Q: What does PET-OMAD-S (machine-learned potential) give for a pyrite-type ruthenium(IV) oxide(110) slab (3.4 Å film)?
A: The surface energy per unit area is 1.65 J/m².

Task: estimate the LDA result for an Al<sub>2</sub>As<sub>5</sub>GaIn<sub>2</sub>(11-20) slab (R3m) (8.4 Å film).
Answer: computed E<sub>g</sub> 1.12 eV

Q: What does r2SCAN give for the (010) surface of MnPd4Zn (P21/m) (8.3 Å film) (remark: not the ground state)?
A: The workfunction is 4.52 eV.

Q: What does PBE give for BiNb<sub>6</sub>Sb (Pm-3)?
A: The density of electronic states g(E) within roughly 0.4 eV on either side of the Fermi level is 0.597 states/eV per atom.

Q: What does PBE+D3 give for the point defect Se<sub>Te</sub><sup>×</sup> (site 2 of 2) in GaIn<sub>5</sub>Se<sub>4</sub>Te<sub>2</sub> (P3m1) (36-atom cell, from the pure elements) (remark: doubtful: it includes the strain energy of another functional's geometry)?
A: The formation energy E<sub>f</sub> is -0.63 eV.

Task: estimate the r2SCAN result for S substituting for Se in rock-salt PbSe (Fm-3m) (1 in 16).
Answer: computed widest DOS gap near the Fermi level E<sub>F</sub> 0.631 eV and computed highest occupied to lowest unoccupied eigenvalue gap 0.631 eV
Experimentally, undoped PbSe (rocksalt, Fm-3m) has a band gap of 0.26 eV (direct).

Task: estimate the PBE result for the point defect Ni<sub>Li</sub> (site 1 of 2) in Li<sub>2</sub>NbO<sub>6</sub>Ta (R3) (1 in 8).
Answer: unit-cell parameter a 5.190 angstrom, c-axis length 14.00 angstrom, average distance from the impurity site to the 6 nearest atoms 2.157 angstrom and ΔV/V (per-atom volumes) 0.329 %

Task: estimate the PBEsol result for the (111) surface of LuIn3 (Pm-3m) (7.8 Å film).
Answer: workfunction 4.05 eV

Task: estimate the LDA result for a 2D slab of cadmium chloride (CdCl<sub>2</sub>) (R-3m) (1 layer).
Answer: E<sub>vac</sub> − E<sub>CBM</sub> 3.92 eV

Q: What does PW91 give for the point defect V<sub>Sc</sub><sup>×</sup> (next to 1 C, 3 Cl and 2 O) in a sheet of CCl<sub>4</sub>OSc<sub>4</sub> (20-atom cell) (remark: doubtful)?
A: The workfunction is 5.02 eV.

Task: estimate the PBEsol result for a CN<sub>4</sub>Ta<sub>2</sub>V<sub>3</sub>(110) slab (I4/mmm) (4.2 Å film).
Answer: avg. NN distance r<sub>NN</sub> 2.045 angstrom, z<sub>max</sub> − z<sub>min</sub> of the slab's atomic positions 2.357 angstrom and minimum interatomic distance 1.993 angstrom

Task: estimate the PBE result for a HfN<sub>2</sub>Ti(11-20) slab (P-6m2) (9.2 Å film).
Answer: avg. NN distance r<sub>NN</sub> 2.095 angstrom, z<sub>max</sub> − z<sub>min</sub> of the slab's atomic positions 7.665 angstrom and minimum interatomic distance 1.961 angstrom

Task: estimate the PBEsol+U result for HfO<sub>12</sub>Pb<sub>4</sub>Sn<sub>2</sub>Ti (I4mm).
Answer: CBM effective mass 0.40 m0

Task: estimate the LDA result for the point defect Te<sub>i</sub><sup>×</sup> in CdMnTe<sub>2</sub> (Cm) (32-atom cell).
Answer: total spin moment per cell 0.000 Bohr magnetons and maximum spin magnetic moment on a single atom 4.443 Bohr magnetons

Q: What does PBEsol give for C<sub>3</sub>Nb<sub>2</sub>V (Immm)?
A: The computed E<sub>g</sub> is 0.00 eV.

Q: What does PBEsol give for GeLaPt<sub>2</sub>Si (P4/nmm) (remark: doubtful: it includes the strain energy of another functional's geometry)?
A: The enthalpy of formation is -1.07 eV atom⁻¹.